Calculated properties

Within r²SCAN+rVV10, Ba4Mn2S4I5 (C2) is found to have an E_above_hull of 19 meV atom⁻¹, an E_coh per atom of 4.20 eV/atom, a density ρ of 4.79 g cm⁻³ and a SOC-corrected formation energy of -1.834 eV/atom.